Formula  Symmetry  Case  Theory  Remark  Shortest Ir–As bond length, q = 0 [Å]  Ir off-site displacement, q = 0 [Å]  Shortest Ir–As bond length, q = -1 [Å]  Ir off-site displacement, q = -1 [Å]
cubic Al3As4In  P-43m, cubic  Ir substitutional on In (Ir_{In}), alloy with ordered site occupancies  r2SCAN meta-GGA  this charge state isn't settled  2.43  0.01  2.45  0.00